Computed values

formula; case; functional; shortest S-As bond length between adsorbate and surface [Å]
EtSH adsorbed on GaAs(100)-(2×2), ending in As-S pairs; adsorbed without dissociation, 0.78/nm²; r2SCAN+rVV10; 2.78